{"formula": "Sc5Ti3N8", "sg": "R-3m", "xc": "r2SCAN meta-GGA", "mean linear thermal expansivity at 1000 K [ppm/°C]": 9.8, "mean linear thermal expansivity at 1300 K [ppm/°C]": 9.9}
{"formula": "In8As7P", "sg": "F-43m", "xc": "r2SCAN+rVV10", "mean linear thermal expansivity at 1000 K [ppm/°C]": 5.7, "mean linear thermal expansivity at 1300 K [ppm/°C]": 5.7}
{"formula": "Zn5Se4S", "sg": "R3m, no. 160", "xc": "r2SCAN meta-GGA", "mean linear thermal expansivity at 100 K [ppm/°C]": 3.6, "mean linear thermal expansivity at 200 K [ppm/°C]": 6.9, "mean linear thermal expansivity at 300 K [ppm/°C]": 7.8, "mean linear thermal expansivity at 400 K [ppm/°C]": 8.1, "mean linear thermal expansivity at 500 K [ppm/°C]": 8.3, "mean linear thermal expansivity at 700 K [ppm/°C]": 8.4}
{"formula": "Mg2Mn(PO4)2", "sg": "P21/c", "xc": "r2SCAN+U", "mean linear thermal expansivity at 200 K [ppm/°C]": 5.3, "mean linear thermal expansivity at 300 K [ppm/°C]": 6.9, "mean linear thermal expansivity at 400 K [ppm/°C]": 7.7, "mean linear thermal expansivity at 500 K [ppm/°C]": 8.2, "mean linear thermal expansivity at 700 K [ppm/°C]": 8.8, "mean linear thermal expansivity at 1000 K [ppm/°C]": 9.1}